Simulation summary

P at the (10-12)[1-210] symmetric tilt grain boundary of hcp Ru, solute coverage of one atom per 0.69 nm² | DFT (r2SCAN) (remark: not checked against measurements) | surface segregation energy from a substitutional site in bulk Ru, solute at its most stable site on either fracture surface (negative if bound): -3.23 eV